Calculated properties

According to HSE06 hybrid DFT, SrThBr6 [C2/m] has a calculated band-gap energy of 5.00 eV.
At the HSE06 hybrid DFT level, orthorhombic SrCaCd2O4 [Cmmm, #65] shows a calculated band-gap energy of 1.54 eV.
According to HSE06 hybrid DFT, K3YSb2O6 [P-3m1] has a calculated band-gap energy of 3.86 eV.
According to HSE06 hybrid DFT, LiUTa2N4 [P2/m] has a calculated band-gap energy of 0.00 eV.
At the r2SCAN meta-GGA level, orthorhombic TlPu2S6 [Immm, #71] shows a calculated band-gap energy of 0.00 eV.
At the r2SCAN meta-GGA level, Ba2Rh3Ir2B4 [Fmmm] shows a calculated band-gap energy of 0.00 eV.
According to HSE06 hybrid DFT, monoclinic Cd2ScTaO6 [P21/c, #14] has a calculated band-gap energy of 4.23 eV.
According to HSE06 hybrid DFT, V3SeBr7 [Cm] has a calculated band-gap energy of 2.03 eV.
According to HSE06 hybrid DFT, AgCu2F4 [C2/c] has a calculated band-gap energy of 0.39 eV.
At the HSE06 hybrid DFT level, cubic RaLaCrTiO6 [F-43m, #216] shows a calculated band-gap energy of 3.38 eV.
At the HSE06 hybrid DFT level, monoclinic CuCrHfS4 [P2/m, #10] shows a calculated band-gap energy of 1.10 eV.
Experiment gives SiC (R3m) a band gap of 2.9 eV (15R, indirect). According to GW (G₀W₀@r²SCAN), 15R-SiC [R3m] has a calculated band-gap energy of 3.20 eV.
According to HSE06 hybrid DFT, orthorhombic CdPuO4 [Cmmm, #65] has a calculated band-gap energy of 2.41 eV.
In experiments on LaTaON2 (perovskite), the optical gap is 2.0 eV (powder, 298 K, diffuse reflectance onset). According to HSE06 hybrid DFT, LaTaON2 [P1] has a calculated band-gap energy of 2.27 eV.
At the r2SCAN meta-GGA level, Ag4Zn15Al [P4/mmm] shows a calculated band-gap energy of 0.00 eV.
At the HSE06 hybrid DFT level, rhombohedral WMoF6 [R-3, #148] shows a calculated band-gap energy of 3.20 eV.
At the HSE06 hybrid DFT level, FrNa2NbSe4 [I-42m] shows a calculated band-gap energy of 2.56 eV.
At the r2SCAN meta-GGA level, Hf3MoB4 [Pm] shows a calculated band-gap energy of 0.00 eV.
At the HSE06 hybrid DFT level, cubic Sr2Sn [Fm-3m, #225] shows a calculated band-gap energy of 0.91 eV.
At the HSE06 hybrid DFT level, KU2(PO4)3 [R-3c] shows a calculated band-gap energy of 3.31 eV.
In experiments on ZnO (phase not stated), the band gap is 3.37 eV (bulk literature value). At the HSE06 hybrid DFT level, ZnO [Pbca] shows a calculated band-gap energy of 2.56 eV.
At the HSE06 hybrid DFT level, monoclinic Cs2RbRuO4 [C2, #5] shows a calculated band-gap energy of 2.23 eV.
At the HSE06 hybrid DFT level, triclinic Mn3Fe2Ti(PO4)6 [P1, #1] shows a calculated band-gap energy of 1.21 eV.
At the r2SCAN meta-GGA level, RbPbVO5 [C2/c] shows a calculated band-gap energy of 1.59 eV.